First-principles data

| Compound | Case | Theory | Remark | Result |
|---|---|---|---|---|
| low-density non-crystalline SiO₂ | reaction Si-O + HCl → Si-Cl + H-O of one molecule with one Si-O bond, one bond chosen as representative, 1.63 Å long, coordination 4 O at the attacked Si and 2 Si at the leaving O, angle at that O 127° | r2SCAN on r2SCAN+rVV10 geometries | barely checked against measurements; the glass is a bond-switching model; probably about 0.2 eV too low, to judge by coupled cluster on molecules | transition-state energy relative to the gas-phase molecule and pristine glass 1.88 eV; activation energy Ea from the lowest-energy pre-reaction state at the bond 2.06 eV |
| amorphous ZrSiO4 | reaction Zr-O + NH3 → Zr-NH2 + H-O of one molecule with one Zr-O bond, mean over 3 typical bonds | PBE0-D3(BJ) on r2SCAN+rVV10 geometries | barely checked against measurements; a learned potential made the glass; probably about 0.2 eV too low, to judge by coupled cluster on molecules; the search is unsure in glasses with a metal; at some sites the attacked bond doesn't fully break; at some sites it includes a lasting rearrangement of the glass | transition-state energy relative to the gas-phase molecule and pristine glass 2.04 eV |
| porous OSG (SiCOH) network of composition Si₂₇C₁₈O₄₅H₅₄ with three Si atoms for every two methyl groups | reaction Si-O + H2S → Si-SH + H-O of one molecule with one Si-O bond, one bond chosen as representative, 1.63 Å long, coordination 3 O + 1 C at the attacked Si and 2 Si at the leaving O, angle at that O 143° | rev-vdW-DF2 on r2SCAN+rVV10 geometries | barely checked against measurements; the glass is a bond-switching model; probably about 0.2 eV too low, to judge by coupled cluster on molecules | transition-state energy relative to the gas-phase molecule and pristine glass 1.90 eV; activation energy Ea from the lowest-energy pre-reaction state at the bond 2.24 eV |
| glassy TeO₂ | reaction Te-O + NH3 → Te-NH2 + H-O of one molecule with one Te-O bond, single reaction site picked for a low TS: breaking bond 1.95 Å, first shell of attacked Te 4 O, first shell of leaving O 2 Te, angle at leaving atom 134° | rev-vdW-DF2 on r2SCAN+rVV10 geometries | barely checked against measurements; a learned potential made the glass; probably about 0.2 eV too low, to judge by coupled cluster on molecules; leaves out any barrier to the bond's final parting | transition-state energy relative to the gas-phase molecule and pristine glass 0.74 eV; activation energy Ea from the lowest-energy pre-reaction state at the bond 0.63 eV |
| NH₂/NH-terminated β-Si₃N₄(101̄0) (4.5 NH₂/nm², 4.5 NH/nm²) | etch step (*N)2SiF2 + HF(g) + HF(g) → (*N)SiF3 + *NH + HF(g) (HF breaking the Si-N back bond, with a second HF as the proton's relay; once the site has reacted with 1 HF), 1.32 nm² supercell | HSE06-D3(BJ)//r2SCAN+rVV10 with a ωB97M-V cluster correction | r2SCAN+rVV10 missed its lab check on barriers; a higher saddle may lie on the way | E(TS) − E(separated reactants) 0.40 eV; reverse barrier from the adsorbed products 1.93 eV |
| hydrogenated a-Si containing 10 atomic percent hydrogen (represented by H₁₂Si₁₀₈) | reaction Si-H + HCl → Si-Cl + H2 of one molecule with one Si-H bond, attack on Si at one representative 1.5 Å bond, its nearest-neighbour distances being 1.50 Å to H and 2.38, 2.39 and 2.41 Å to Si, with the outgoing H attached to 1 Si | r2SCAN+rVV10 | barely checked against measurements; a learned potential made the glass; some cells of the glass have a lower form; probably about 0.2 eV too low, to judge by coupled cluster on molecules | transition-state energy relative to the gas-phase molecule and pristine glass 1.23 eV |
| amorphous La2Si2O7 | reaction Si-O + HF → Si-F + H-O of one molecule with one Si-O bond, at one 1.61 Å bond picked as typical, with the attacked Si bonded to 4 O, and the leaving O to 1 Si and 3 La at angles of 94°, 96° and 145° to the bond | r2SCAN+rVV10 | barely checked against measurements; a learned potential made the glass; other bonds change too; probably about 0.2 eV too low, to judge by coupled cluster on molecules; the search is unsure in glasses with a metal; the attacked bond doesn't fully break | transition-state energy relative to the gas-phase molecule and pristine glass 0.57 eV |
| glassy Al₂SiO₅ | reaction Al-O + NH3 → Al-NH2 + H-O of one molecule with one Al-O bond, single reaction site picked for a low TS: breaking bond 1.7 Å, first shell of attacked Al 4 O, first shell of leaving O 2 Al, angle at leaving atom 126° | r2SCAN on r2SCAN+rVV10 geometries | barely checked against measurements; a learned potential made the glass; other bonds change too; probably about 0.2 eV too low, to judge by coupled cluster on molecules; the search is unsure in glasses with a metal; the attacked bond doesn't fully break | transition-state energy relative to the gas-phase molecule and pristine glass 0.12 eV |
| H-terminated InN(0001) apart from the reaction site | reaction SiH2(g) + NH2* → NH(SiH3)* (insertion in a surface bond) at a surface In atom, 3/4 ML H, with an H-terminated In neighbour, 1.30 nm² supercell | r2SCAN+rVV10 | not checked against measurements; a higher saddle may lie on the way; a structure isn't fully relaxed; the surface rearranged as it relaxed | apparent activation energy (TS relative to the separated reactants) -0.49 eV |
| glassy In₂O₃ | reaction In-O + H2S → In-SH + H-O of one molecule with one In-O bond, reaction at one typical 2.1 Å bond, where the attacked In has 5 O ligands and the departing O binds 4 In at 99°, 106° and 126° to that bond | rev-vdW-DF2 on r2SCAN+rVV10 geometries | barely checked against measurements; a learned potential made the glass; other bonds change too; probably about 0.2 eV too low, to judge by coupled cluster on molecules; the search is unsure in glasses with a metal; includes a lasting rearrangement of the glass | transition-state energy relative to the gas-phase molecule and pristine glass 4.05 eV |
| glassy CaMgSi₂O₆ | reaction Ca-O + H2 → Ca-H + H-O of one molecule with one Ca-O bond, typical site, 2.47 Å Ca–O bond between the attacked Ca (bonded to 5 O) and the leaving O (bonded to 1 Si, 2 Mg and 1 Ca, at 92°, 97° and 117° to the bond) | r2SCAN on r2SCAN+rVV10 geometries | barely checked against measurements; a learned potential made the glass; other bonds change too; probably about 0.2 eV too low, to judge by coupled cluster on molecules; the search is unsure in glasses with a metal; includes a lasting rearrangement of the glass | transition-state energy relative to the gas-phase molecule and pristine glass 2.86 eV |
| BSG dielectric containing four boron atoms per 15 silicon atoms (represented by Si₃₀B₈O₇₂) | reaction Si-O + HCl → Si-Cl + H-O of one molecule with one Si-O bond, attack at Si 4-fold coordinated by O, leaving O linked to 1 B and 1 Si with a 137° bond angle, one 1.63 Å bond chosen for low product energy | PBE0-D3(BJ) on r2SCAN+rVV10 geometries | barely checked against measurements; the glass is a bond-switching model; probably about 0.2 eV too low, to judge by coupled cluster on molecules | transition-state energy relative to the gas-phase molecule and pristine glass 1.20 eV; activation energy Ea from the lowest-energy pre-reaction state at the bond 0.52 eV |
| amorphous SiO2 with one OH group to six Si (modelled as Si36O75H6) | reaction Si-O + HBr → Si-Br + H-O of one molecule with one Si-O bond, mean over 3 typical bonds | r2SCAN+rVV10 | barely checked against measurements; the glass is a bond-switching model; probably about 0.2 eV too low, to judge by coupled cluster on molecules; at some sites the attacked bond doesn't fully break; at some sites a higher saddle may lie on the way | transition-state energy relative to the gas-phase molecule and pristine glass 1.78 eV; activation energy Ea from the lowest-energy pre-reaction state at the bond 1.74 eV |
| glassy GeSe₂ | reaction Ge-Se + NH3 → Ge-NH2 + H-Se of one molecule with one Ge-Se bond, one bond chosen as representative, 2.35 Å long, coordination 4 Se at the attacked Ge and 2 Ge at the leaving Se, angle at that Se 107° | rev-vdW-DF2 on r2SCAN+rVV10 geometries | barely checked against measurements; a learned potential made the glass; probably about 0.2 eV too low, to judge by coupled cluster on molecules; the highest of 2 saddles | transition-state energy relative to the gas-phase molecule and pristine glass 1.04 eV; activation energy Ea from the lowest-energy pre-reaction state at the bond 1.12 eV |
| H-free a-SiO_xC_y with 9 at.% C (cell composition Si₄₂C₁₀O₆₄) | reaction Si-C + HBr → Si-Br + H-C of one molecule with one Si-C bond, reaction at Si having 3 Si–O and 1 Si–C bonds, cleaving a representative 1.85 Å bond to C that is 4-fold coordinated by Si at 106°, 114° and 122° to the cleaved bond | rev-vdW-DF2 on r2SCAN+rVV10 geometries | barely checked against measurements; the glass is a bond-switching model; probably about 0.2 eV too low, to judge by coupled cluster on molecules; the highest of 3 saddles; a higher saddle may lie on the way; the search may have missed a lower form | transition-state energy relative to the gas-phase molecule and pristine glass 2.62 eV; activation energy Ea from the lowest-energy pre-reaction state at the bond 3.05 eV |
| (OH + H)/Ge(100)-(2×1) (one pair on each dimer, every OH on the same side of the row) | etch step (*Ge)2(*GeH)Ge(OH) + HBr(g) → (*Ge)2(*GeH)GeBr + H2O(g) (HBr replacing OH), at the Ge whose 1.80 Å bond ruptures, initially bound to O at 1.80 Å and to Ge at 2.44, 2.45 and 2.52 Å, lateral cell area 1.28 nm² | HSE06-D3(BJ)//r2SCAN+rVV10 with a ωB97M-V cluster correction | r2SCAN+rVV10 missed its lab check on barriers; a higher saddle may lie on the way; the saddle covers only a later part of the step | E(TS) − E(separated reactants) -0.67 eV; ΔE_overall (maximum of later-state minus earlier-state energy, incl. desorption) 0.57 eV |
| amorphous SiBCN with 8% H (modelled as Si28B24N54C8H10) | reaction Si-C + CH3OH → Si-OCH3 + H-C of one molecule with one Si-C bond, at one 1.93 Å bond picked for a low transition state, with the attacked Si bonded to 3 N and 1 C, and the leaving C to 2 B and 2 Si at angles of 95°, 112° and 129° to the bond | rev-vdW-DF2 on r2SCAN+rVV10 geometries | barely checked against measurements; the glass is a bond-switching model; this glass's gap and easiest reactions may be those of defects; probably about 0.2 eV too low, to judge by coupled cluster on molecules | transition-state energy relative to the gas-phase molecule and pristine glass 1.16 eV; activation energy Ea from the lowest-energy pre-reaction state at the bond 1.32 eV |
| organosilicate glass (SiCOH) with 25% of its bridges as Si-CH₂-Si (Si₃₂C₁₆O₄₈H₃₂ model) | reaction Si-C + CH3OH → Si-OCH3 + H-C of one molecule with one Si-C bond, one bond chosen as representative, 1.85 Å long, coordination 2 O + 2 C at the attacked Si and 2 H + 2 Si at the leaving C, angles to the bond at that C 109°, 109°, 110° | PBE0-D3(BJ) on r2SCAN+rVV10 geometries | barely checked against measurements; the glass is a bond-switching model; probably about 0.2 eV too low, to judge by coupled cluster on molecules | transition-state energy relative to the gas-phase molecule and pristine glass 1.96 eV; activation energy Ea from the lowest-energy pre-reaction state at the bond 2.07 eV |
| glassy As₂Se₃ | reaction Se-Se + H2O → Se-OH + H-Se of one molecule with one Se-Se bond, one 2.31 Å bond taken as representative, with the attacked Se bonded to 1 Se and 1 As and the leaving Se bonded to 1 Se and 1 As at an angle of 103° to the bond | r2SCAN+rVV10 | barely checked against measurements; a learned potential made the glass; other bonds change too; probably about 0.2 eV too low, to judge by coupled cluster on molecules | transition-state energy relative to the gas-phase molecule and pristine glass 1.38 eV; activation energy Ea from the lowest-energy pre-reaction state at the bond 1.91 eV |
| glassy Zr₂Al₂O₇ | reaction Al-O + H2 → Al-H + H-O of one molecule with one Al-O bond, one representative 2.08 Å bond forming angles of 91°, 94° and 109° at O, with 5 O ligands on the attacked Al and 2 Al and 2 Zr on the leaving O | r2SCAN on r2SCAN+rVV10 geometries | barely checked against measurements; a learned potential made the glass; other bonds change too; probably about 0.2 eV too low, to judge by coupled cluster on molecules; the search is unsure in glasses with a metal; a higher saddle may lie on the way | transition-state energy relative to the gas-phase molecule and pristine glass 2.08 eV; activation energy Ea from the lowest-energy pre-reaction state at the bond 0.99 eV |
| hydroxylated monoclinic HfO2(-111), with 2.3 terminal OH, 2.3 bridging OH and 2.3 H2O per nm² | reaction O-H* + AlMe3 → O-AlMe2* + CH4 (first ligand exchange), 1.31 nm² cell | rev-vdW-DF2//r2SCAN+rVV10 | r2SCAN+rVV10 missed its lab check on barriers | apparent activation energy (TS relative to the separated reactants) -0.89 eV; reverse barrier from the adsorbed products 2.13 eV |
| (101̄0) surface of fluorinated wurtzite-type ZnO, 11.9 F atoms/nm² | ligand transfer F* + B(OCH3)3 → OCH3* + BF(OCH3)2, which hands OCH3 to a top Zn atom (originally bonded to 4 F and 1 O), surface unit cell of 1.34 nm² | rev-vdW-DF2//r2SCAN+rVV10 | r2SCAN+rVV10 missed its lab check on barriers; a higher saddle may lie on the way; a lower path may exist; the saddle covers only a later part of the step; the surface is metastable, as it has a lower form | energy of the transition state relative to the isolated reactants -0.28 eV |
| hydrogenated amorphous SiC with 42 atomic percent hydrogen (simulated as Si₄₀C₄₄H₆₀) | reaction Si-H + CH3OH → Si-OCH3 + H2 of one molecule with one Si-H bond, attack at Si bearing 1 H and 3 C, leaving H attached to 1 Si, one 1.48 Å bond chosen as representative | rev-vdW-DF2 on r2SCAN+rVV10 geometries | barely checked against measurements; the glass is a bond-switching model; probably about 0.2 eV too low, to judge by coupled cluster on molecules | transition-state energy relative to the gas-phase molecule and pristine glass 2.45 eV; activation energy Ea from the lowest-energy pre-reaction state at the bond 2.37 eV |
| glassy InGaZnO₄ | reaction Zn-O + H2 → Zn-H + H-O of one molecule with one Zn-O bond, at one 1.99 Å bond picked for a low product, with the attacked Zn bonded to 4 O, and the leaving O to 1 Ga, 1 Zn and 1 In at angles of 100° and 116° to the bond | PBE0-D3(BJ) on r2SCAN+rVV10 geometries | barely checked against measurements; a learned potential made the glass; other bonds change too; probably about 0.2 eV too low, to judge by coupled cluster on molecules; the search is unsure in glasses with a metal; reducing the cations instead may be far more favourable; includes a lasting rearrangement of the glass | transition-state energy relative to the gas-phase molecule and pristine glass 1.26 eV |
| amorphous HfSiO4 | reaction Si-O + H2S → Si-SH + H-O of one molecule with one Si-O bond, at one 1.63 Å bond picked for a low transition state, with the attacked Si bonded to 4 O, and the leaving O to 1 Si and 1 Hf at an angle of 121° to the bond | PBE0-D3(BJ) on r2SCAN+rVV10 geometries | barely checked against measurements; a learned potential made the glass; other bonds change too; probably about 0.2 eV too low, to judge by coupled cluster on molecules; the search is unsure in glasses with a metal; the highest of 2 saddles | transition-state energy relative to the gas-phase molecule and pristine glass 1.05 eV |